Computed values

Within SCAN+rVV10, CrC4 in Pnnm (lattice parameters set to CrB4 values) is found to have a N(E) within ~0.4 eV of E_F of 0.363 states/eV per atom. Within HSE06, Cd2MnS3 in P63mc (+1% biaxial strain in the (11-20) plane) (remark: not the ground state) is found to have a theoretical band gap of 1.88 eV. MgZrNi2 in Fm-3m ([001]–[110] shear strain: +1.5%) was studied in r2SCAN (remark: without LO-TO splitting), where its ω_max(Γ) equals 305 1/cm. Within r2SCAN+D3(BJ), H2InCl5 in P1 (lattice parameters set to H2GaCl5 values) is found to have an average nearest-neighbor distance of 1.768 angstrom and an average distance from the In site to its 4 nearest neighbors of 2.398 angstrom. SnPb2SiO8 in Immm was studied in LDA, where its formation energy equals -1.80 eV/atom. Mg3ZnO4 in C2/m (-1.6% equibiaxial strain in (010)) was studied in HSE06, where its theoretical direct band gap equals 5.760 eV. Within HISS+SOC, NaIn3P2Te2 in P-4m2 is found to have a theoretical direct band gap of 1.482 eV. Gd3Na2InS6 in C2/m was studied in PBEsol+SOC, where its net spin moment equals 1.74 Bohr magnetons per atom. Within r2SCAN, YSc2InN4 in I-4m2 (-1.6% equibiaxial strain in (001)) is found to have an a-axis length of 4.587 angstrom, a lattice parameter c of 9.401 angstrom, a calculated density of 5.870 g/cm³, an average nearest-neighbor distance of 2.263 angstrom, a distance from yttrium to the closest atom in its first coordination shell of 2.297 angstrom and a longest Y–X distance (X = first-shell neighbor) of 2.430 angstrom. Within PBEsol, Sr2IrGe in Amm2 is found to have a mean atomic volume of 27.2 Å^3/atom. Within BEEF-vdW, W2S in P4/nmm is found to have a mean atomic volume of 17.0 Å^3/atom. Within MEAM (force field), C15 TiCo2 in Fd-3m (+3% biaxial strain in (110), no Poisson relaxation) is found to have a lowest ω_opt(Γ) (< 0 if imaginary) of 86.98 1/cm. MgCdSn2P4 in I-4 was studied in HSE06, where its ω_max(Γ) of the simulation cell equals 364.5 1/cm and its alloy formation enthalpy from the I-42d parent compounds CdSnP2 and MgSnP2 equals -0.856 meV/atom. Hf2Mo2CN3 in P4/mmm was studied in SevenNet-0 (machine-learned potential), where its elastic modulus C44 equals 25.32 GPa, its VRH Poisson's ratio equals 0.391, its longitudinal sound velocity v_l (polycrystalline) equals 5.942 km/s, its speed of sound (shear waves, polycrystal) equals 2.510 km/s and its elastic-constant Debye temperature T_D equals 380.0 K. FeAu3 in I4/mmm was studied in SevenNet-l3i5 (machine-learned potential), where its incompressibility equals 146 GPa. Cd2Hg2STe3 in R3m was studied in MACE-MPA-0 (machine-learned potential), where its G_H equals 12.71 GPa, its VRH Young's modulus equals 34.06 GPa, its elastic modulus C11 equals 57.47 GPa, its elastic modulus C12 equals 28.30 GPa, its elastic modulus C13 equals 21.67 GPa and its elastic modulus C33 equals 61.14 GPa. Within r2SCAN+rVV10, palladium dioxide (PdO2) in P-3m1 is found to have an orientationally averaged effective hole mass (harmonic average) of 3.211 m₀. Si3Ge3N8 in R-3m was studied in r2SCAN, where its orientationally averaged effective hole mass (harmonic average) equals 0.645 m₀. Nb2Ga3Pd3 in C222 was studied in OFR2 (remark: doubtful: the cell and its end members may not have kept one structure), where its alloy formation enthalpy from the I4/mmm parent compounds NbPd3 and NbGa3 equals 93.29 meV/atom. Within r2SCAN, TaNbW10 in P-1 is found to have a lowest ω_opt(Γ) (< 0 if imaginary) of 135.0 1/cm. Within PBEsol, RbLiCdSe2 in I-4m2 is found to have an elastic modulus C13 of 12.73 GPa, an elastic modulus C33 of 38.20 GPa, an elastic modulus C44 of 8.63 GPa, a VRH Poisson's ratio of 0.271, a longitudinal sound velocity v_l (polycrystalline) of 3.016 km/s and a speed of sound (shear waves, polycrystal) of 1.691 km/s. Within r2SCAN, CaAl2Se4 in Cccm is found to have a formation energy of -1.40 eV/atom. GaAlSb2 in Pmm2 was studied in r2SCAN+D3(BJ)-ATM, where its formation energy equals -0.22 eV/atom. CaLaIr in P3m1 was studied in r2SCAN, where its mean atomic volume equals 33.3 Å^3/atom. Within MACE-MPA-0 (machine-learned potential), V2B3 in Cmcm (+1% equibiaxial strain in (001)) is found to have a lowest ω_opt(Γ) (< 0 if imaginary) of 163.0 1/cm. Within PBEsol, Co2NiCu3Sn6 in R-3 (under 16 GPa) (remark: without LO-TO splitting) is found to have an ω_max(Γ) of 315 1/cm. Within PBEsol, NbZrCN in R3m (lattice parameters set to VZrCN values) is found to have a lowest ω_opt(Γ) (< 0 if imaginary) of 202.4 1/cm. HfZr3Au2 in P4mm was studied in PET-OMat-S (machine-learned potential), where its mean atomic volume equals 21.1 Å^3/atom. Within PET-OMat-S (machine-learned potential), PbGe5Si2 in Pmm2 is found to have a G_H of 36.83 GPa, a VRH Young's modulus of 90.25 GPa, a VRH Poisson's ratio of 0.225, a longitudinal sound velocity v_l (polycrystalline) of 4.463 km/s, a speed of sound (shear waves, polycrystal) of 2.658 km/s and an elastic-constant Debye temperature T_D of 299.8 K. Within LAK, Cd5SSe4 in R3m (remark: doubtful: it includes the strain energy of another functional's geometry) is found to have a formation energy of -0.84 eV/atom. Na2Ga2STe3 in P3m1 was studied in HSE06+D3(BJ), where its N(E) within ~0.2 eV of E_F equals 0.531 states/eV per atom. Within SevenNet-0 (machine-learned potential), TaNbWMo in P4mm is found to have an incompressibility of 238 GPa.